Computed values

RhTe6Br3 (R-3c) | r²SCAN+rVV10 | calculated widest band gap in the vicinity of the Fermi level 1.301 eV | calculated E_LUMO − E_HOMO 1.301 eV
laurionite-type HIOPb, Sb-on-Pb substitution (Sb_Pb), 12.5% Sb | HSE | calculated widest band gap in the vicinity of the Fermi level 1.594 eV | calculated E_LUMO − E_HOMO 1.591 eV | net spin magnetization integrated over the cell 1 Bohr magnetons | maximum local spin moment 0.180 Bohr magnetons
monoclinic Cl2MgO8 (P2_1/c), Se-on-Cl substitution (Se_Cl), 1 in 8 | HSE (remark: doubtful: the cell isn't fully relaxed) | calculated widest band gap in the vicinity of the Fermi level 4.271 eV | calculated E_LUMO − E_HOMO 2.521 eV | net spin magnetization integrated over the cell 1 Bohr magnetons | maximum local spin moment 0.727 Bohr magnetons
orthorhombic BaO3Zn2 (Immm), In-on-Zn substitution (In_Zn), 25% In | GAM | calculated widest band gap in the vicinity of the Fermi level 1.122 eV | calculated E_LUMO − E_HOMO 0.000 eV
rhombohedral B2BaGeO6 (R-3), S-on-O substitution (S_O), 1 in 24 | RS-DDH | calculated widest band gap in the vicinity of the Fermi level 6.348 eV | calculated E_LUMO − E_HOMO 6.348 eV
tetragonal AuK5O2Pt (P4/mmm), S-on-O substitution (S_O), 12.5% S | HSE | calculated widest band gap in the vicinity of the Fermi level 0.761 eV | calculated E_LUMO − E_HOMO 0.761 eV
cubic perovskite RbUO3, K substituting for Rb, 1 in every 7 substituted | r²SCANh (remark: doubtful) | calculated widest band gap in the vicinity of the Fermi level 2.606 eV
rhombohedral barium bismuthate (R-3), Se-on-Bi substitution (Se_Bi) (site 2 of 2), 1 in 6 | HSE | calculated widest band gap in the vicinity of the Fermi level 1.013 eV | calculated E_LUMO − E_HOMO 0.000 eV